[DFT-r2SCAN] amorphous mixed oxide of indium, gallium and zinc in the atomic proportions 2:1:2, O atom (bonded to 1 In and 3 Zn; 2.63 Å from the defect) at an O vacancy holding one H (charge +1; as H on metal; the missing O was bonded to 1 Ga and 3 Zn; nearest metals Zn at 2.0 Å, Zn at 2.2 Å, Ga at 2.3 Å, Zn at 2.7 Å and Zn at 3.3 Å) (remark: such values missed their lab check; a learned potential made the glass): ¹⁷O C_Q = 1.73 MHz, ηQ = 0.51
[DFT-r2SCAN] amorphous In-Ga-O with In:Ga = 1:2, O atom (bonded to 2 In and 1 Ga; to 1 In and 2 Ga without the defect; 2.37 Å from the defect) at an O vacancy (charge +2; the missing O was bonded to 2 In and 1 Ga; nearest metals Ga at 2.1 Å, In at 2.2 Å, In at 2.4 Å, Ga at 2.9 Å and Ga at 3.4 Å) (remark: such values missed their lab check; a learned potential made the glass): ¹⁷O C_Q = 5.98 MHz, ηQ = 0.60
[HSE06 on r²SCAN geometries] amorphous In-Zn oxide (In:Zn = 1:3), O atom (bonded to 2 In and 2 Zn; 3.19 Å from the defect) at an O vacancy (charge 0; the missing O was bonded to 1 In and 3 Zn; nearest metals Zn at 1.6 Å, Zn at 1.8 Å, Zn at 1.8 Å, In at 2.6 Å and Zn at 3.1 Å) (remark: such values missed their lab check; a learned potential made the glass): ¹⁷O C_Q = -2.04 MHz
[r²SCAN with semicore states] amorphous mixed oxide of indium, gallium and zinc in the atomic proportions 4:1:1, O atom (bonded to 2 In and 1 Ga at 1.91 to 2.13 Å), no defects, quench #5 (remark: such values missed their lab check; a learned potential made the glass): ¹⁷O C_Q = 5.29 MHz
[DFT-r2SCAN] amorphous mixed oxide of indium, gallium and zinc in the atomic proportions 1:4:1, O atom (bonded to 3 Ga; 2.76 Å from the defect) at an O vacancy holding one H (charge -1; as H on metal; the missing O was bonded to 1 In, 1 Ga and 1 Zn; nearest metals Ga at 1.7 Å, In at 2.0 Å, Zn at 2.2 Å, Ga at 3.2 Å and Ga at 3.7 Å) (remark: such values missed their lab check; a learned potential made the glass; metals trap two of the electrons, and in HSE06 such forms are almost never as stable as charge +1): ¹⁷O C_Q = 6.13 MHz, ηQ = 0.17
[DFT-r2SCAN] amorphous In-Zn-O with In:Zn = 1:2, O atom (bonded to 3 In and 1 Zn; 2.86 Å from the defect) at interstitial H (charge +1; as a hydroxyl; nearest metals Zn at 2.3 Å, Zn at 2.4 Å, Zn at 2.6 Å, Zn at 2.6 Å and Zn at 2.6 Å) (remark: such values missed their lab check; a learned potential made the glass; the sign means little, as η is near 1): ¹⁷O C_Q = -2.28 MHz, ηQ = 0.93
[LAK on r²SCAN geometries] amorphous Ga-Zn-O with Ga:Zn = 1:1, O atom (bonded to 1 Ga and 2 Zn; 3.81 Å from the defect) at interstitial H (charge +1; as a hydroxyl; nearest metals Ga at 2.4 Å, Zn at 2.6 Å, Ga at 3.2 Å, Zn at 3.4 Å and Zn at 3.6 Å) (remark: such values missed their lab check; a learned potential made the glass; includes a lasting rearrangement of the glass): ¹⁷O C_Q = 4.83 MHz
[HSE06 on r²SCAN geometries] amorphous In-Ga-O with In:Ga = 1:1, O atom (bonded to 1 In and 2 Ga; 2.71 Å from the defect) at an O vacancy holding one H (charge -1; as H on metal; the missing O was bonded to 1 In and 2 Ga; nearest metals Ga at 1.6 Å, Ga at 1.6 Å, In at 2.3 Å, In at 3.4 Å and Ga at 3.6 Å) (remark: such values missed their lab check; a learned potential made the glass; metals trap two of the electrons, and in HSE06 such forms are almost never as stable as charge +1): ¹⁷O C_Q = 4.24 MHz
[DFT-r2SCAN] amorphous In-Ga-Zn oxide (In:Ga:Zn = 3:2:1), O atom (bonded to 1 In and 2 Ga; 3.41 Å from the defect) at an O vacancy holding one H (charge +1; as H on metal; the missing O was bonded to 1 In, 1 Ga and 1 Zn; nearest metals Ga at 1.7 Å, In at 2.0 Å, Zn at 3.2 Å, Ga at 3.2 Å and In at 3.7 Å) (remark: such values missed their lab check; a learned potential made the glass; includes a lasting rearrangement of the glass): ¹⁷O C_Q = 4.08 MHz, ηQ = 0.20
[HSE06 on r²SCAN geometries] amorphous Ga-Zn-O with Ga:Zn = 2:1, O atom (bonded to 2 Ga and 1 Zn; 2.72 Å from the defect) at an O vacancy holding two H (charge +2; as one H on metal and a hydroxyl; the missing O was bonded to 2 Ga and 2 Zn; nearest metals Ga at 1.7 Å, Ga at 2.3 Å, Zn at 2.4 Å, Zn at 2.5 Å and Ga at 3.5 Å) (remark: such values missed their lab check; a learned potential made the glass): ¹⁷O C_Q = 5.00 MHz
[HSE06 on r²SCAN geometries] amorphous Ga-Zn-O with Ga:Zn = 5:1, O atom (bonded to 3 Ga; 3.26 Å from the defect) at interstitial H (charge +1; as a hydroxyl; nearest metals Ga at 2.4 Å, Zn at 2.5 Å, Ga at 3.0 Å, Ga at 3.1 Å and Ga at 3.2 Å) (remark: such values missed their lab check; a learned potential made the glass): ¹⁷O C_Q = 5.42 MHz
[DFT-r2SCAN] amorphous mixed oxide of indium, gallium and zinc in the atomic proportions 2:3:1, O atom (bonded to 2 Ga and 1 Zn; to 2 Ga and 2 Zn without the defect; 3.72 Å from the defect) at interstitial H (charge -1; as a hydroxyl; nearest metals Zn at 2.3 Å, Ga at 2.5 Å, In at 2.7 Å, In at 3.0 Å and Ga at 3.1 Å) (remark: such values missed their lab check; a learned potential made the glass; it may ionize in a larger cell; metals trap two of the electrons, and in HSE06 such forms are almost never as stable as charge +1; includes a lasting rearrangement of the glass): ¹⁷O C_Q = 5.70 MHz, ηQ = 0.51